DFT results

SbTe2 (C2/m) / PBEsol / density of electronic states g(E) within roughly 0.2 eV on either side of the Fermi level 0.428 states/eV per atom
BaZrN2 (R-3m), -1.6% biaxial strain in the (10-10) plane / PBEsol (remark: doubtful: the average over energy may be far from the value at the Fermi level itself, and can even change the other way) / density of electronic states g(E) within roughly 0.2 eV on either side of the Fermi level 0.182 states/eV per atom